Calculated properties

B$_{2}$CTe, 2D slab, two monolayers in the same orientation, boron above boron | LDA | electronic DOS in a window of about ±0.2 eV centered on the Fermi energy 0.325 states/eV per atom